At the r²SCAN level, Bi2 Ge1 O5 (Cmc2_1, #36) shows a volumetric mass density of 8.08 g/cm^3, a formation energy ΔE_cp relative to the most competing phases of 8 meV atom⁻¹ and a cohesion energy of 4.36 eV per atom.
According to r²SCAN, Cs2 Hf1 I6 (Fm-3m, #225) has a volumetric mass density of 4.86 g/cm^3, a formation energy ΔE_cp relative to the most competing phases of -69 meV atom⁻¹ and a cohesion energy of 3.16 eV per atom.
Experiment gives Li2CO3 (C2/c) a density of 2.11 g/cm³ (273 K). At the r²SCAN+rVV10 level, zabuyelite (Li2CO3) (C2/c, #15) shows a volumetric mass density of 2.16 g/cm^3, a formation energy ΔE_cp relative to the most competing phases of -236 meV atom⁻¹ and a cohesion energy of 5.30 eV per atom.
At the GGA-PBE level, Ta2WGeC (Cmcm) shows a volumetric mass density of 14.39 g/cm^3, a formation energy ΔE_cp relative to the most competing phases of 88 meV atom⁻¹, a cohesion energy of 7.56 eV per atom and a N(E_F) of 0.54 per eV per atom.
According to r²SCAN, Be11 C4 N2 (R-3m, #166) has a volumetric mass density of 2.41 g/cm^3, a formation energy ΔE_cp relative to the most competing phases of 57 meV atom⁻¹ and a cohesion energy of 5.32 eV per atom.
At the r²SCAN+rVV10 level, Ga2 O6 Ti7 (C2/m, #12) shows a volumetric mass density of 5.39 g/cm^3, a formation energy ΔE_cp relative to the most competing phases of -4 meV atom⁻¹, a cohesion energy of 6.24 eV per atom and a N(E_F) of 0.33 per eV per atom.
At the r²SCAN level, Mg2In2Pb (I4/mmm) shows a volumetric mass density of 6.53 g/cm^3, a formation energy ΔE_cp relative to the most competing phases of 48 meV atom⁻¹, a cohesion energy of 2.27 eV per atom and a N(E_F) of 0.41 per eV per atom.
At the r²SCAN level, Ag4 Li5 Ti1 (P4/nmm, #129) shows a volumetric mass density of 5.23 g/cm^3, a formation energy ΔE_cp relative to the most competing phases of 24 meV atom⁻¹, a cohesion energy of 2.52 eV per atom and a N(E_F) of 0.35 per eV per atom.
According to r²SCAN+rVV10, F3 Li3 O3 W1 (P2_1/m, #11) has a volumetric mass density of 4.77 g/cm^3, a formation energy ΔE_cp relative to the most competing phases of 82 meV atom⁻¹ and a cohesion energy of 5.22 eV per atom.
According to r²SCAN, Fe1 O4 Rb5 (Pmn2_1, #31) has a volumetric mass density of 4.09 g/cm^3 and a cohesion energy of 3.39 eV per atom.
At the r²SCAN level, Be6B2O9 (P1) shows a volumetric mass density of 3.10 g/cm^3, a formation energy ΔE_cp relative to the most competing phases of 26 meV atom⁻¹ and a cohesion energy of 6.41 eV per atom.
At the r²SCAN level, Mo3 Nb3 Re2 (R32, #155) shows a volumetric mass density of 11.89 g/cm^3, a cohesion energy of 6.55 eV per atom and a N(E_F) of 0.43 per eV per atom.